First-principles data

| Formula | Symmetry | Case | Functional | Remark | Result |
|---|---|---|---|---|---|
| yttrium hafnium niobium silicide (Y$_{2}$HfNbSi$_{2}$) | No. 115 | - | OFR2 | - | volume per atom 21.2 Å³ per atom |
| layered LiNbO$_{2}$ | - | +2% axial strain in the [11$\bar{2}$0] direction | HSE06 | - | calculated lowest direct band-gap energy E$_{dir}$ 2.169 eV |
| AgZnBi intermetallic | No. 12 | - | HSE06 | - | calculated bandgap 0.00 eV |
| AuMg$_{4}$ intermetallic | No. 139 | - | HSE06 | doubtful: it relaxed to a cell whose proportions differ from the given one's by over 8% | D(E) averaged from about 0.2 eV below to about 0.2 eV above E$_{F}$ 0.289 states/eV per atom |
| SnGeSi | P3m1 | - | LDA | - | heat of formation 0.10 eV per atom |
| MgHfZn | I4mm | - | HSE06 | - | volume per atom 19.3 Å³ per atom |
| scandium aluminum germanide (ScAlGe) | No. 139 | - | PET-OMat-S (machine-learned potential) | - | elastic tensor component C$_{44}$ 36.41 GPa; Poisson's ratio ν$_{H}$ in the Hill approximation 0.269; longitudinal sound speed in the polycrystalline material 5.767 km s⁻¹; polycrystalline transverse sound velocity 3.243 km s⁻¹; Debye temperature (elastic) 408.1 K |
| chalcopyrite CdSnP$_{2}$ | No. 122 | [110]–[001] shear strain: +1.5% | MACE-MPA-0 (machine-learned potential) | - | lowest zone-center optical phonon frequency (negative if imaginary) 52.41 1/cm |